First-principles data

At the r2SCAN level, Ca<sub>3</sub>LaZn<sub>4</sub> in #123 (remark: metallic, and in good metals electrons carry most of the heat) shows a B/G ratio of 1.52, a v<sub>l</sub> of 4.16 km s⁻¹, a transverse acoustic velocity of 2.47 km s⁻¹, a mean sound velocity v<sub>m</sub> of 2.73 km s⁻¹, a characteristic Debye temperature Θ of 278 K and a minimal lattice thermal conductivity (k<sub>min</sub>) of 0.59 W/m-K.

According to r2SCAN, LuNi<sub>2</sub>Ge<sub>2</sub> in #139 has a bare intraband plasma frequency ħω_p of 5.09 eV, a smallest eigenvalue of the unscreened plasma frequency tensor of 4.55 eV, a lowest plasmon frequency of 17.43 eV, a LSPR quality factor −ε′/ε″ (λ = 633 nm) of 0.08, a solar-weighted absorptance of an optically thick sample of 43 % and a visible light transmission (VLT) through a 10 nm film of 41 %.

At the r2SCAN+rVV10 level, Ba4IrAuBr2 in P2/m shows a volume-normalised absorption cross-section of a small spherical particle in water over 400–700 nm of 13 μm²/μm³ and a volume-normalised absorption cross-section of a small spherical particle in water over 700–1350 nm of 12 μm²/μm³.

According to r2SCAN, Hf2W3Si4 in P21/c has a ρλ along the worst axis of 20.5 ×10⁻¹⁶ Ω m².

At the r2SCAN level, ErMnNi4 in F-43m shows an imaginary dielectric function ε<sub>2</sub> (interband only) at 3 eV of 10 and an imaginary dielectric function ε<sub>2</sub> (interband only) at 5 eV of 7.4.

According to r2SCAN, Sr<sub>2</sub>NiBiN in #123 has a density of states at the Fermi level with spin-orbit coupling of 0.35 per eV per atom.

According to r2SCAN, Ta<sub>5</sub>B<sub>2</sub>P in #140 has a bandgap calculated with spin–orbit coupling (SOC) of 0.00 eV.

At the r2SCAN level, KVO<sub>2</sub>(SO<sub>4</sub>)·3H<sub>2</sub>O in #4 shows an energy separation between the two highest valence bands of 0.00 eV.